CH2CCH2 adsorbed on the (100) facet of RuAl with Al as the terminating layer | detailed balance with unit sticking on r²SCAN+rVV10//rev-vdW-DF2 (remark: the same calculation in rev-vdW-DF2 missed its lab check on binding energies) | common logarithm of the desorption rate coefficient k_des in s⁻¹ at 200 °C -0.3 | common logarithm of the desorption rate coefficient k_des in s⁻¹ at 300 °C 2.8 | common logarithm of the desorption rate coefficient k_des in s⁻¹ at 400 °C 4.9